Calculated properties

- RuO2 in P42/mnm, P trapped at a vacancy of Ru: r2SCAN+rVV10 on rescaled r2SCAN geometries (remark: not checked against measurements; run without spin, though r2SCAN would give the crystal moments) log10 of the vacancies per host atom needed to trap half of the P (100 °C) -79.8, log10 of the vacancies per host atom needed to trap half of the P (400 °C) -44.3, log10 of the vacancies per host atom needed to trap half of the P (800 °C) -27.9
- Ti2N in P42/mnm, P trapped at a vacancy of Ti: r2SCAN+rVV10 on rescaled r2SCAN geometries (remark: not checked against measurements; the lowest interstitial has a host atom off its site, which may take a high barrier to reach; in the undisturbed crystal it would dissolve less, bind to vacancies more strongly and perhaps move faster) log10 of the vacancies per host atom needed to trap half of the P (100 °C) -20.0, log10 of the vacancies per host atom needed to trap half of the P (400 °C) -11.3, log10 of the vacancies per host atom needed to trap half of the P (800 °C) -7.3